Computed values

transition-state theory on rev-vdW-DF2//r2SCAN+rVV10 predicts that the reaction SiH2Cl* → SiHCl* + H* (decomposition of an adsorbed fragment; the group's H moves to a surface Si atom that is three or more bonds from its site, and its Si atom bonds to a surface Si atom that is two bonds from its site) at the two atoms of one dimer (Ge-SiH2Cl and Ge-Cl) on otherwise clean silicon (001)-(2×1) surface (slab model with a 2.36 nm² lateral cell) (remark: r2SCAN+rVV10 missed its lab check on barriers; a lower path may exist; other bonds change too) has a log10 of the rate constant of crossing the barrier in s⁻¹ (400 °C) of 1.7, a log10 of the rate constant of crossing the barrier in s⁻¹ (600 °C) of 4.1, a log10 of the rate constant of crossing the barrier in s⁻¹ (800 °C) of 5.7 and a log10 of the rate constant of crossing the barrier in s⁻¹ (1000 °C) of 6.7. transition-state theory on rev-vdW-DF2//r2SCAN+rVV10 gives the reaction SiH2Cl2(g) → SiHCl2* + H* (dissociative adsorption) at the two atoms of one dimer (bare Si and bare Si) on otherwise Cl-passivated Si(001)-2×1 surface (slab model with a 2.36 nm² lateral cell) (remark: r2SCAN+rVV10 missed its lab check on barriers) a log10 of the rate constant of crossing the barrier in s⁻¹ (from the adsorbed state, 800 °C) of 10.3 and a log10 of the rate constant of crossing the barrier in s⁻¹ (from the adsorbed state, 1000 °C) of 10.6. transition-state theory on ωB97M-V//r2SCAN+rVV10 with a CCSD(T) cluster correction predicts that the etch step (*O)2SiF(OH) + HF(g) + HF(g) → (*O)2SiF2 + HF(g) + H2O(g) (HF replacing OH, with a second HF as the proton's relay) on amorphous SiO2 with 4.1 OH per nm² (at a site where one Si atom starts bonded to F at 1.59, O at 1.59, O at 1.61, O at 1.63 Å, 1.45 nm² cell) (remark: r2SCAN+rVV10 missed its lab check on barriers; one patch of a glass that a learned potential made; one site of one small amorphous model; the products lie above the transition state; the reference surface relaxed to a lower form; the surface is metastable, as it has a lower form) has a log10 of the rate constant of crossing the barrier in s⁻¹ (from the adsorbed state, 25 °C) of -1.1, a log10 of the rate constant of crossing the barrier in s⁻¹ (from the adsorbed state, 250 °C) of 4.4 and a log10 of the rate constant of crossing the barrier in s⁻¹ (from the adsorbed state, 600 °C) of 7.2. transition-state theory on rev-vdW-DF2//r2SCAN+rVV10 gives the reaction C (adatom) + Si (top layer) → C (top layer) + Si (adatom) (an adatom's exchange into the top layer) on bare silicon (001) wafer surface, 2×1 reconstructed (slab model with a 2.36 nm² lateral cell) (remark: not checked against measurements) a log10 of the rate constant of crossing the barrier in s⁻¹ (400 °C) of 6.6, a log10 of the rate constant of crossing the barrier in s⁻¹ (600 °C) of 8.1, a log10 of the rate constant of crossing the barrier in s⁻¹ (800 °C) of 9.0 and a log10 of the rate constant of crossing the barrier in s⁻¹ (1000 °C) of 9.7. transition-state theory on r2SCAN+rVV10 predicts that the reaction N-SiH2I* + NH2 → N-SiHI* + NH3 (hydrogen abstraction by a radical; following N-H* + SiH2I2 → N-SiH2I* + HI; the grafted Si is bonded to one NH of the surface) on (0001)-oriented beta-Si₃N₄ with surface concentrations of 6.0 NH₂/nm2 and 6.0 NH/nm2 (simulation box cross-sectional area: 1.50 nm2) (remark: not checked against measurements) has a log10 of the rate constant of crossing the barrier in s⁻¹ (from the adsorbed state, 300 °C) of 11.0 and a log10 of the rate constant of crossing the barrier in s⁻¹ (from the adsorbed state, 400 °C) of 11.1. transition-state theory on r2SCAN+rVV10 gives the reaction CH3* + H* → CH4(g) (recombinative desorption) at two bonded surface atoms (Ga-CH3 and As-H) on otherwise clean Al0.5Ga0.5As(110) (1.36 nm² cell) (remark: this method missed its lab check on barriers; a higher saddle may lie on the way; one random arrangement of the alloy) a log10 of the rate constant of crossing the barrier in s⁻¹ (400 °C) of 1.8, a log10 of the rate constant of crossing the barrier in s⁻¹ (550 °C) of 3.8 and a log10 of the rate constant of crossing the barrier in s⁻¹ (700 °C) of 5.2. transition-state theory on RPBE//r2SCAN+rVV10 gives the etch step *AlCl2 + *Cl → AlCl3(g) (the Al is an adatom, and takes Cl from the terrace) on Cl-covered NiAl(110) (4.3 Cl/nm² on the terrace) (periodic surface cell, 0.92 nm² in area) (remark: not checked against measurements; the products lie above the transition state) a log10 of the rate constant of crossing the barrier in s⁻¹ (25 °C) of 9.1, a log10 of the rate constant of crossing the barrier in s⁻¹ (250 °C) of 10.7 and a log10 of the rate constant of crossing the barrier in s⁻¹ (600 °C) of 11.5.